When SiGe(110) (F-43m) on GdScO3(100) (Pnma) is calculated with r2SCAN+rVV10, the work of separation is 1.90 J m⁻², the minimum distance across the interface d_min is 1.71 angstrom and the interface dipole potential step ΔV is 1.83 eV.
We ran r2SCAN+rVV10 on Ba4As2O(001) (I4/mmm) on MoTe2(0001) (P6_3/mmc) and found that its work of separation is 0.423 J m⁻², its minimum distance across the interface d_min is 3.49 angstrom and its interface dipole potential step ΔV is -1.09 eV.
When CdS(11-20) (P6_3mc) on NbO2(101) (I4_1/a) is calculated with r2SCAN+rVV10, the work of separation is 0.747 J m⁻², the minimum distance across the interface d_min is 2.25 angstrom and the interface dipole potential step ΔV is 0.501 eV.
When R-3m RbLuS2(10-11) on I-42d MgGeP2(110) is calculated with r2SCAN+rVV10, the work of separation is 0.560 J m⁻², the minimum distance across the interface d_min is 2.30 angstrom and the interface dipole potential step ΔV is -2.21 eV.
We ran r2SCAN+rVV10 on AlP(111)A (F-43m) on YOF(0001) (R-3m) and found that its work of separation is 1.07 J m⁻², its minimum distance across the interface d_min is 1.90 angstrom and its interface dipole potential step ΔV is 1.22 eV.
When Pt(111) (Fm-3m) on Mo3Ga(110) (Pm-3n), coincidence cell 2 is calculated with r2SCAN+rVV10, the work of separation is 5.51 J m⁻², the minimum distance across the interface d_min is 2.56 angstrom and the ΔΦ (Pt relative to Mo3Ga) is 1.89 eV.
When MgGeP2(110) (I-42d) on P(010) (Cmce) is calculated with r2SCAN+rVV10, the work of separation is 0.228 J m⁻², the minimum distance across the interface d_min is 2.23 angstrom and the interface dipole potential step ΔV is 0.156 eV.
When Nb2B3(010) (Cmcm) on TiSi(210) (Pnma) is calculated with r2SCAN+rVV10, the work of separation is 3.60 J m⁻², the minimum distance across the interface d_min is 2.31 angstrom and the ΔΦ (Nb2B3 relative to TiSi) is -0.500 eV.
When AlN(10-10) (P6_3mc) on BiVO4(110) (C2/c), coincidence cell 3 is calculated with r2SCAN+rVV10, the work of separation is 1.64 J m⁻², the minimum distance across the interface d_min is 1.81 angstrom and the interface dipole potential step ΔV is 0.632 eV.
When SrMg2Bi2(0001) (P-3m1) on NaYS2(0001) (R-3m) is calculated with r2SCAN+rVV10, the work of separation is 0.532 J m⁻², the minimum distance across the interface d_min is 2.81 angstrom and the interface dipole potential step ΔV is 2.09 eV.
We ran r2SCAN+rVV10 on SnO2(100) (P4_2/mnm) on Cs2P3(001) (Fmmm) and found that its work of separation is 0.575 J m⁻², its minimum distance across the interface d_min is 2.90 angstrom and its interface dipole potential step ΔV is 4.58 eV.
When Fm-3m VN(100) on Cmc21 Mg2PN3(100) is calculated with r2SCAN+rVV10 (remark: this method failed a lab check: work of separation), the work of separation is 0.896 J m⁻².